DFT results

Q: What does rev-vdW-DF2 give for the dissociation of CH2NH* into CH2N* and H* on Si-terminated hexagonal MoSi2(10-11)?
A: The N-H bond length in the transition state (breaking bond) is 1.56 angstrom, the ν_imag of the transition state (magnitude, slab frozen) is 1330 cm^-1, the total net Bader charge of the adsorbed species in the TS geometry is -1.08 e and the zero-point energy correction to the forward activation energy is -0.25 eV.

Q: What does rev-vdW-DF2 give for H–N bond scission of NH* to H* + N* over the Al termination of Al3Ta(110)?
A: The N-H bond length in the transition state (breaking bond) is 1.66 angstrom, the ν_imag of the transition state (magnitude, slab frozen) is 1119 cm^-1, the total net Bader charge of the adsorbed species in the TS geometry is -2.17 e and the zero-point energy correction to the forward activation energy is -0.19 eV.